Calculations on a defect pair of an Y substitutional on Al and a Ga substitutional on Al in wurtzite AlN (charge +1, spin 1/2, about C1 symmetry, nucleus: Al with 4 N at 1.85 to 1.90 Å, 5.23 Å from the atom with the most spin) with DD-PBE0 on HSE06 geometries yield a quadrupole coupling constant CQ(²⁷Al) of 2.43 MHz and a ∫(ρ↑ − ρ↓) dV over the atom's Voronoi cell of 0.000 electrons.
With r2SCAN on HSE06 geometries, we obtain for Si on Al's site next to Zr on Al's site in α-Al2O3 (R-3c) (charge +1, spin 1/2, about C1 symmetry, nucleus: Al with 6 O at 1.84 to 1.98 Å, 3.57 Å from the atom with the most spin) (remark: this charge is never the stable one; the sign means little, as η is near 1) a quadrupole coupling constant CQ(²⁷Al) of -2.50 MHz.